DFT results

We ran DD-r2SCANH on rhombohedral NbKO3 in R3m and found that its computed direct band gap is 5.161 eV.
We ran GFN1-xTB (tight binding) on PtS in P42/mmc (-3% biaxial strain in the (100) plane) and found that its computed VBM–CBM gap is 0.0 eV. When unstrained PtS (P42/mmc) is measured, the optical gap is 0.8 eV (298 K).
When CaBaOS in P6_3mc is calculated with hybrid DFT (HSE06), the computed direct band gap is 4.540 eV.
We ran BEEF-vdW on scandium aluminum nitride (ScAlN2) in R3m (+2% biaxial strain in the (0001) plane) and found that its volume per atom is 13 Å³ per atom.
When Ba2MgZnGe2 in P-4m2 is calculated with DFT (PBEsol), the average DOS within approximately ±0.4 eV of the Fermi level is 0.196 states/eV per atom, the highest Γ-point phonon frequency of the simulation cell is 266.0 cm⁻¹ and the BaMgGe–BaZnGe mixing energy (P4/nmm endmembers as reference) is 9.713 meV atom⁻¹.
We ran SevenNet-0 (machine-learned potential) on cubic Li3Sb (+3.6% shear strain between [110] and [001]) and found that its lowest zone-center optical phonon frequency (negative if imaginary) is 137.4 cm⁻¹.
When magnesium cadmium mercury selenide (Mg2Cd2HgSe5) in Imm2 is calculated with r2SCAN+SOC, the volume per atom is 28 Å³ per atom.
We ran PET-OMat-S (machine-learned potential) on In4B2As3Sb3 in P3m1 and found that its volume per atom is 27 Å³ per atom.